First-principles data

An In atom (bonded to 6 O; 3.98 Å from the defect) at interstitial H (charge -1; as H on metal; nearest metals Zn at 1.6 Å, Zn at 2.0 Å, In at 2.7 Å, Ga at 2.8 Å and Zn at 3.1 Å) in amorphous InGaZnO4 generated with a cooling rate of 270 K/ps was studied in r2SCAN (remark: not checked against measurements; a learned potential made the glass; usually not the lowest form at this charge; includes a lasting rearrangement of the glass; without the cell's charged background, about 0.2 eV higher per unit of positive charge; with the core hole its sign may differ), where its initial-state chemical shift of the In 1s binding energy from its mean in the defect-free film equals -0.11 eV and its initial-state chemical shift of the In 1s XPS binding energy from the same atom's defect-free value equals -0.06 eV.